formula; symmetry; case; method; remark; result; observed
Sr5Cr3F19 (211) surface; P1, no. 1; -; r²SCAN; may be polar; surface energy 0.6 J/m2; -
Te; P-3m1, no. 164; -; r²SCAN; -; theoretical least direct gap 0.38 eV; Te (P3121): band gap = 0.32 eV (298 K)
AgCd2InS4 (110) surface; Pmn21, no. 31; -; r2SCAN+rVV10; -; surface energy 0.5 J/m2; -
BaSiN2; Cmce, no. 64; -; derived from r2SCAN and from AFQMC on cohesion (with the RPA's size correction); -; cohesive energy per volume by AFQMC 0.357 eV/Å³; -
ScSBr; Pmmn, no. 59; -; diffusion Monte Carlo on cohesion (with LDA's fixed nodes); -; cohesive energy by diffusion Monte Carlo 4.83 eV per atom; -
LaCo2Ge2; I4/mmm; (116) surface; r²SCAN; -; work function 3.8 eV; -
chalcopyrite-type ZnGeP2; -; -; r²SCAN; -; electronic permittivity by r2SCAN 10.55; electronic permittivity = 10.07 (chalcopyrite)
Li2Co5GeB2; P4/mbm; -; r²SCAN; -; volume 10 Å³/atom; -